When the reaction O-H* + BCl3 + pyridine → O-BCl2* + pyridine·HCl (first ligand exchange) on α-cristobalite SiO2(101) with 4.9 single silanols per nm² (1.63 nm² cell) is calculated with rev-vdW-DF2//r2SCAN+rVV10 (remark: not checked against measurements), the co-adsorption energy of both molecules before reaction (negative if bound) is -2.14 eV, the reaction energy (from the separated reactants to the separated products) is -1.08 eV, the reaction energy (from the separated reactants to the adsorbed products, before desorption) is -2.45 eV and the desorption energy of the gaseous product is 1.37 eV.
We ran RPBE//r2SCAN+rVV10 on the etch step (*N)2(*NH)SiH + HF(g) + NH3(g) → (*N)2(*NH)SiF + H2(g) + NH3(g) (HF replacing H, with NH3 as the proton's relay) on β-Si3N4(0001) with 6.0 Si-H and 6.0 NH per nm² (1.50 nm² cell) (remark: not checked against measurements) and found that its co-adsorption energy of both molecules before reaction (negative if bound) is -0.56 eV, its reaction energy (from the separated reactants to the separated products) is -1.32 eV, its reaction energy (from the separated reactants to the adsorbed products, before desorption) is -1.27 eV and its desorption energy of both gaseous products is -0.05 eV.
When the etch step *Ga + *AsH + HF(g) + NH3(g) → *Ga-F + *AsH-H + NH3(g) (HF splitting its H-F bond over Ga and AsH, with NH3 as the proton's relay) on (2×2) GaAs(100) capped by As dimers, one H per dimer (A = 1.28 nm² per surface cell) is calculated with HSE06-D3(BJ)//r2SCAN+rVV10 (remark: not checked against measurements), the co-adsorption energy of both molecules before reaction (negative if bound) is -1.05 eV, the reaction energy (from the separated reactants to the separated products) is 0.08 eV, the reaction energy (from the separated reactants to the adsorbed products, before desorption) is -0.19 eV and the desorption energy of the gaseous product is 0.27 eV.
When the etch step (*NH)2(*O)Si(OH) + H2O(g) + H2O(g) → (*NH)2Si(OH)2 + *OH + H2O(g) (H2O breaking the Si-O back bond, with a second H2O as the proton's relay) on amorphous Si2N2O with 1.7 NH2, 3.4 OH and 3.4 NH per nm² (at the Si that starts bonded to O at 1.62, O at 1.66, N at 1.70 and N at 1.73 Å, whose 1.66 Å bond breaks, 1.18 nm² cell) is calculated with r2SCAN+rVV10 (remark: not checked against measurements; one patch of a glass that a learned potential made; one site of one small amorphous model; the surface is metastable, as it has a lower form), the co-adsorption energy of both molecules before reaction (negative if bound) is -1.48 eV.
When the etch step *TiF + *O + HF(g) + H2O(g) → *TiF-F + *O-H + H2O(g), where F is shared with Ti (HF splitting its H-F bond over TiF and O, with H2O as the proton's relay) on fluorinated TiO2 anatase (101), 5.2 terminal and 5.2 bridging F atoms per nm² (at a site with one Ti that starts bonded to O at 1.86, O at 1.93, O at 1.93, O at 1.96, O at 2.00 and F at 1.98 Å, 1.16 nm² cell) is calculated with RPBE//r2SCAN+rVV10 (remark: not checked against measurements), the co-adsorption energy of both molecules before reaction (negative if bound) is -0.17 eV and the reaction energy (from the separated reactants to the separated products) is 1.29 eV.
When the etch step (*Si)(*SiH)2SiH + H2O(g) + H2O(g) → (*SiH)2SiH(OH) + *SiH + H2O(g) (H2O breaking the Si-Si back bond, with a second H2O as the proton's relay) on Si(110):H (1 H per top Si) (1.25 nm² slab model) is calculated with HSE06-D3(BJ)//r2SCAN+rVV10 (remark: not checked against measurements), the co-adsorption energy of both molecules before reaction (negative if bound) is -0.49 eV, the reaction energy (from the separated reactants to the separated products) is -0.02 eV, the reaction energy (from the separated reactants to the separated products, at the best site found) is -0.10 eV, the reaction energy (from the separated reactants to the adsorbed products, before desorption) is -0.37 eV and the desorption energy of the gaseous product is 0.35 eV.
When the etch step (*Ge)2(*GeH)GeF + HF(g) + NH3(g) → (*Ge)2GeF2 + *GeH2 + NH3(g) (HF breaking the Ge-Ge dimer bond, with NH3 as the proton's relay) on Ge(100)-(2×1), with one H on each dimer atom (1.28 nm² cell) is calculated with HSE06-D3(BJ)//r2SCAN+rVV10 (remark: not checked against measurements), the co-adsorption energy of both molecules before reaction (negative if bound) is -1.13 eV.
We ran r2SCAN+rVV10 on the etch step (*Si)2(*SiH)Ge(OH) + H2O(g) + H2O(g) → (*Si)2Ge(OH)2 + *SiH2 + H2O(g) (H2O breaking the Ge-Si dimer bond, with a second H2O as the proton's relay) on (2×1)-reconstructed Si0.5Ge0.5(100) surface with each dimer atom terminated by one hydrogen atom (Ge site with initial bond lengths Ge-O 1.81 Å and Ge-Si 2.40, 2.41, 2.46 Å, breaking the 2.46 Å bond, 1.22 nm² cell) (remark: not checked against measurements; one random arrangement of the alloy) and found that its co-adsorption energy of both molecules before reaction (negative if bound) is -1.03 eV, its reaction energy (from the separated reactants to the separated products) is -0.36 eV, its reaction energy (from the separated reactants to the adsorbed products, before desorption) is -0.69 eV and its desorption energy of the gaseous product is 0.33 eV.